Simulation summary

Q: What does DFT (PBEsol) give for SiO2 (P3121) (α-quartz structure, in shear on (01-11) along [2-1-10], other stresses relaxed) (remark: the indices depend on the axes' setting, which may be turned 180° about c from the usual one)?
A: The Cauchy shear stress at 21% shear strain is 8.52 GPa, the Cauchy shear stress at 24.5% shear strain is 10.2 GPa, the Cauchy shear stress at 28% shear strain is 11.2 GPa, the Cauchy shear stress at 29.8% shear strain is 11.1 GPa and the Cauchy shear stress at 31.5% shear strain is 10.7 GPa.

Q: What does DFT (r2SCAN) give for an ordered alloy with B on 1 of 32 Si sites in Si (Fd-3m) (neutral Si31B cell of symmetry I-43m, in shear on (111) along [11-2], other stresses relaxed)?
A: The Cauchy shear stress at 1.4% shear strain is 0.74 GPa, the Cauchy shear stress at 3.5% shear strain is 1.85 GPa, the Cauchy shear stress at 7% shear strain is 3.62 GPa, the Cauchy shear stress at 10.5% shear strain is 5.25 GPa, the Cauchy shear stress at 14% shear strain is 6.68 GPa and the Cauchy shear stress at 17.5% shear strain is 7.73 GPa.

Q: What does RPBE give for Ge (Fd-3m) (in shear on (001) along [100], other stresses relaxed)?
A: The Cauchy shear stress at 21% shear strain is 8.32 GPa, the Cauchy shear stress at 22.2% shear strain is 8.33 GPa, the Cauchy shear stress at 24.5% shear strain is 8.21 GPa and the Cauchy shear stress at 28% shear strain is 7.26 GPa.

Task: estimate the RPBE result for Ga2O3 (C2/m) (β-gallia-type structure, axes b < c < a, β = 104°, in shear on (100) along [00-1], other stresses relaxed).
Answer: Cauchy shear stress at 1.4% shear strain 1.03 GPa, Cauchy shear stress at 3.5% shear strain 2.54 GPa, Cauchy shear stress at 7% shear strain 5.05 GPa, Cauchy shear stress at 10.5% shear strain 7.45 GPa, Cauchy shear stress at 14% shear strain 9.68 GPa and Cauchy shear stress at 17.5% shear strain 11.2 GPa

Task: estimate the DFT (PBEsol) result for zinc(II) oxide (P63mc) (WZ, (10-10)[0001] shear loading, other σ_ij = 0) (remark: past the first instability in r2SCAN).
Answer: Cauchy shear stress at 31.5% shear strain 10.9 GPa, Cauchy shear stress at 33.2% shear strain 11.1 GPa and Cauchy shear stress at 35% shear strain 10.9 GPa

Q: What does DFT (r2SCAN) give for titanium disilicide (Fddd) (C54 crystal, b axis shortest and c longest, [100](001) shear loading, all stresses but the applied shear relaxed)?
A: The Cauchy shear stress at 1.4% shear strain is 1.11 GPa, the Cauchy shear stress at 3.5% shear strain is 2.81 GPa, the Cauchy shear stress at 7% shear strain is 5.74 GPa, the Cauchy shear stress at 10.5% shear strain is 8.71 GPa, the Cauchy shear stress at 14% shear strain is 11.4 GPa and the Cauchy shear stress at 17.5% shear strain is 13.7 GPa.

Q: What does RPBE give for tungsten disilicide (I4/mmm) (C11b, [100](011) shear, all other σ_ij = 0) (remark: past the first instability in r2SCAN)?
A: The Cauchy shear stress at 17.5% shear strain is 24.9 GPa, the Cauchy shear stress at 19.2% shear strain is 24.1 GPa and the Cauchy shear stress at 21% shear strain is 22.5 GPa.

Q: What does DFT (PBEsol) give for tantalum metal (Im-3m) (under (110)[001] shear, all other stress components relaxed)?
A: The Cauchy shear stress at 1.4% shear strain is 1.09 GPa, the Cauchy shear stress at 3.5% shear strain is 2.60 GPa, the Cauchy shear stress at 7% shear strain is 4.61 GPa, the Cauchy shear stress at 10.5% shear strain is 6.39 GPa and the Cauchy shear stress at 14% shear strain is 8.55 GPa.

Q: What does DFT (r2SCAN) give for tantalum mononitride (P-6m2) (WC-type, (10-10)[-12-10] shear, other stress components relaxed)?
A: The Cauchy shear stress at 1.4% shear strain is 3.22 GPa, the Cauchy shear stress at 3.5% shear strain is 8.33 GPa, the Cauchy shear stress at 7% shear strain is 16.9 GPa, the Cauchy shear stress at 10.5% shear strain is 24.7 GPa, the Cauchy shear stress at 14% shear strain is 31.6 GPa and the Cauchy shear stress at 17.5% shear strain is 37.2 GPa.

Task: estimate the DFT (r2SCAN) result for cobalt disilicide (Fm-3m) (fluorite-type structure, under a constant hydrostatic pressure of 8 GPa, in shear on (001) along [110], other stresses relaxed, stress and strain counted from the hydrostatic state) (remark: past the first instability in r2SCAN).
Answer: Cauchy shear stress at 14% shear strain 12.4 GPa, Cauchy shear stress at 15.8% shear strain 12.6 GPa, Cauchy shear stress at 16.6% shear strain 12.7 GPa, Cauchy shear stress at 17.5% shear strain 13.5 GPa, Cauchy shear stress at 21% shear strain 18.0 GPa and Cauchy shear stress at 24.5% shear strain 22.3 GPa

Task: estimate the DFT (PBEsol) result for molybdenum (Im-3m) (relaxed (112)[-1-11] shear, constant hydrostatic P = 4 GPa, stress and strain measured from the pressurized state).
Answer: Cauchy shear stress at 1.4% shear strain 2.07 GPa, Cauchy shear stress at 3.5% shear strain 5.05 GPa, Cauchy shear stress at 7% shear strain 9.53 GPa, Cauchy shear stress at 10.5% shear strain 13.4 GPa, Cauchy shear stress at 14% shear strain 15.9 GPa and Cauchy shear stress at 17.5% shear strain 17.0 GPa

Q: What does DFT (PBEsol) give for Cu (Fm-3m) (under a constant hydrostatic pressure of 8 GPa, in shear on (111) along [11-2], other stresses relaxed, stress and strain counted from the hydrostatic state)?
A: The Cauchy shear stress at 1.4% shear strain is 0.60 GPa, the Cauchy shear stress at 3.5% shear strain is 1.35 GPa, the Cauchy shear stress at 7% shear strain is 2.26 GPa, the Cauchy shear stress at 10.5% shear strain is 2.72 GPa, the Cauchy shear stress at 12.2% shear strain is 2.80 GPa and the Cauchy shear stress at 14% shear strain is 2.79 GPa.

Task: estimate the DFT (r2SCAN) result for silicon carbide (F-43m) (under (111)[1-10] shear, all other stress components relaxed).
Answer: Cauchy shear stress at 21% shear strain 28.5 GPa, Cauchy shear stress at 24.5% shear strain 31.3 GPa, Cauchy shear stress at 28% shear strain 33.4 GPa, Cauchy shear stress at 31.5% shear strain 35.1 GPa, Cauchy shear stress at 35% shear strain 35.7 GPa and Cauchy shear stress at 38.5% shear strain 35.3 GPa

Q: What does RPBE give for GaAs (F-43m) (in shear on (111) along [-1-12], other stresses relaxed)?
A: The Cauchy shear stress at 1.4% shear strain is 0.47 GPa, the Cauchy shear stress at 3.5% shear strain is 1.20 GPa, the Cauchy shear stress at 7% shear strain is 2.48 GPa, the Cauchy shear stress at 10.5% shear strain is 3.81 GPa, the Cauchy shear stress at 14% shear strain is 5.12 GPa and the Cauchy shear stress at 17.5% shear strain is 6.27 GPa.

Q: What does DFT (r2SCAN) give for ruthenium metal (P63/mmc) (under (11-22)[11-2-3] shear, all other stress components relaxed)?
A: The Cauchy shear stress at 19.2% shear strain is 23.2 GPa and the Cauchy shear stress at 21% shear strain is 21.2 GPa.

Task: estimate the RPBE result for nickel (Fm-3m) (under (111)[11-2] shear, all other stress components relaxed).
Answer: Cauchy shear stress at 1.4% shear strain 0.93 GPa, Cauchy shear stress at 3.5% shear strain 2.16 GPa, Cauchy shear stress at 7% shear strain 3.73 GPa, Cauchy shear stress at 10.5% shear strain 4.66 GPa, Cauchy shear stress at 12.2% shear strain 4.88 GPa and Cauchy shear stress at 14% shear strain 4.95 GPa

Q: What does DFT (r2SCAN) give for an ordered alloy with S on 1 of 8 P sites in InP (F-43m) (neutral In8P7S cell of symmetry F-43m, in shear on (111) along [11-2], other stresses relaxed)?
A: The Cauchy shear stress at 21% shear strain is 2.25 GPa, the Cauchy shear stress at 24.5% shear strain is 2.47 GPa, the Cauchy shear stress at 28% shear strain is 2.66 GPa, the Cauchy shear stress at 31.5% shear strain is 2.82 GPa, the Cauchy shear stress at 35% shear strain is 2.96 GPa and the Cauchy shear stress at 38.5% shear strain is 3.06 GPa.

Q: What does RPBE give for nickel monoaluminide (Pm-3m) (under (110)[001] shear, all other stress components relaxed) (remark: past the first instability in r2SCAN)?
A: The Cauchy shear stress at 21% shear strain is 14.6 GPa, the Cauchy shear stress at 24.5% shear strain is 14.7 GPa and the Cauchy shear stress at 28% shear strain is 14.3 GPa.

Q: What does RPBE give for an ordered alloy with P on 1 of 8 N sites in aluminum nitride (P63mc) (WZ structure, P3m1 Al8N7P cell, charge state q = 0, (10-10)[-12-10] shear loading, other σ_ij = 0)?
A: The Cauchy shear stress at 1.4% shear strain is 1.37 GPa, the Cauchy shear stress at 3.5% shear strain is 3.40 GPa, the Cauchy shear stress at 7% shear strain is 6.58 GPa, the Cauchy shear stress at 10.5% shear strain is 9.33 GPa, the Cauchy shear stress at 14% shear strain is 11.4 GPa and the Cauchy shear stress at 17.5% shear strain is 12.4 GPa.

Task: estimate the DFT (PBEsol) result for Rh (Fm-3m) (under a constant hydrostatic pressure of 4 GPa, in shear on (111) along [11-2], other stresses relaxed, stress and strain counted from the hydrostatic state).
Answer: Cauchy shear stress at 15.7% shear strain 14.5 GPa, Cauchy shear stress at 17.5% shear strain 14.3 GPa and Cauchy shear stress at 21% shear strain 12.4 GPa

Q: What does DFT (r2SCAN) give for an ordered alloy with In on 1 of 6 Ga sites in gallium(III) nitride (P63mc) (WZ structure, P31m Ga5InN6 cell, charge state q = 0, (10-10)[-12-10] shear loading, other σ_ij = 0)?
A: The Cauchy shear stress at 21% shear strain is 16.4 GPa, the Cauchy shear stress at 24.5% shear strain is 17.5 GPa, the Cauchy shear stress at 28% shear strain is 17.7 GPa and the Cauchy shear stress at 31.5% shear strain is 17.2 GPa.

Q: What does DFT (PBEsol) give for carbon (Fd-3m) (under (110)[1-10] shear, all other stress components relaxed)?
A: The Cauchy shear stress at 21% shear strain is 91.7 GPa, the Cauchy shear stress at 24.5% shear strain is 103.6 GPa, the Cauchy shear stress at 28% shear strain is 113.0 GPa, the Cauchy shear stress at 31.5% shear strain is 120.4 GPa, the Cauchy shear stress at 35% shear strain is 126.3 GPa and the Cauchy shear stress at 38.5% shear strain is 130.2 GPa.

Q: What does DFT (r2SCAN) give for molybdenum disilicide (I4/mmm) (C11b, [100](010) shear, all other σ_ij = 0) (remark: past the first instability in r2SCAN)?
A: The Cauchy shear stress at 17.5% shear strain is 29.7 GPa, the Cauchy shear stress at 21% shear strain is 32.7 GPa, the Cauchy shear stress at 24.5% shear strain is 34.5 GPa, the Cauchy shear stress at 28% shear strain is 35.2 GPa, the Cauchy shear stress at 31.5% shear strain is 34.7 GPa and the Cauchy shear stress at 35% shear strain is 30.8 GPa.

Task: estimate the DFT (PBEsol) result for LN (R3c) (LiNbO3-type, (01-12)[01-1-1] shear, other stress components relaxed).
Answer: Cauchy shear stress at 14.9% shear strain 9.36 GPa, Cauchy shear stress at 15.4% shear strain 9.41 GPa, Cauchy shear stress at 15.8% shear strain 9.41 GPa and Cauchy shear stress at 16.2% shear strain 9.19 GPa

Task: estimate the DFT (r2SCAN) result for nickel monosilicide (Pnma) (MnP-type, b < a < c, (001)[010] shear, all other stress components relaxed) (remark: not well converged with the k-mesh, so an early peak may not be real).
Answer: Cauchy shear stress at 1.4% shear strain 1.68 GPa, Cauchy shear stress at 3.5% shear strain 4.15 GPa, Cauchy shear stress at 7% shear strain 7.49 GPa, Cauchy shear stress at 8.8% shear strain 8.56 GPa, Cauchy shear stress at 9.9% shear strain 8.81 GPa and Cauchy shear stress at 10.5% shear strain 8.67 GPa

Q: What does DFT (r2SCAN) give for iridium (Fm-3m) (under (001)[110] shear, all other stress components relaxed) (remark: past the first instability in r2SCAN)?
A: The Cauchy shear stress at 10.5% shear strain is 25.8 GPa, the Cauchy shear stress at 14% shear strain is 31.0 GPa, the Cauchy shear stress at 17.5% shear strain is 33.0 GPa and the Cauchy shear stress at 21% shear strain is 32.1 GPa.

Task: estimate the DFT (r2SCAN) result for aluminum (Fm-3m) (under (110)[001] shear, all other stress components relaxed) (remark: past the first instability in r2SCAN).
Answer: Cauchy shear stress at 21% shear strain 8.83 GPa, Cauchy shear stress at 24.5% shear strain 9.62 GPa, Cauchy shear stress at 28% shear strain 10.1 GPa, Cauchy shear stress at 31.5% shear strain 10.3 GPa and Cauchy shear stress at 35% shear strain 10.0 GPa

Q: What does DFT (r2SCAN) give for Pt (Fm-3m) (in shear on (001) along [110], other stresses relaxed) (remark: a lower, probably false magnetic state was set aside; sensitive to the electronic smearing; past the first instability in r2SCAN)?
A: The Cauchy shear stress at 17.5% shear strain is 3.72 GPa.

Q: What does RPBE give for tungsten (Im-3m) (under (123)[-1-11] shear, all other stress components relaxed)?
A: The Cauchy shear stress at 1.4% shear strain is 2.12 GPa, the Cauchy shear stress at 3.5% shear strain is 5.18 GPa, the Cauchy shear stress at 7% shear strain is 9.76 GPa, the Cauchy shear stress at 10.5% shear strain is 13.4 GPa, the Cauchy shear stress at 14% shear strain is 15.9 GPa and the Cauchy shear stress at 17.5% shear strain is 16.7 GPa.

Q: What does DFT (r2SCAN) give for tantalum trialuminide (I4/mmm) (D022 structure, in shear on (010) along [100], other stresses relaxed)?
A: The Cauchy shear stress at 21% shear strain is 24.1 GPa, the Cauchy shear stress at 24.5% shear strain is 25.0 GPa, the Cauchy shear stress at 28% shear strain is 24.7 GPa and the Cauchy shear stress at 31.5% shear strain is 22.8 GPa.

Task: estimate the RPBE result for cadmium telluride (F-43m) (under (111)[1-10] shear, all other stress components relaxed).
Answer: Cauchy shear stress at 21% shear strain 1.74 GPa, Cauchy shear stress at 24.5% shear strain 1.92 GPa, Cauchy shear stress at 28% shear strain 2.07 GPa, Cauchy shear stress at 31.5% shear strain 2.18 GPa, Cauchy shear stress at 35% shear strain 2.25 GPa and Cauchy shear stress at 38.5% shear strain 2.29 GPa

Task: estimate the RPBE result for zirconium diboride (P6/mmm) (AlB2-type, (0001)[1-100] shear, other stress components relaxed).
Answer: Cauchy shear stress at 21% shear strain 37.2 GPa